SSeZn2 in Cm, no. 8 (Cm-ordered, unlike-pair fraction 61%) was studied in DFT (LDA), where its energy measured from that of the Cm ordering with an unlike-pair fraction of 44% equals -3.550 meV per atom.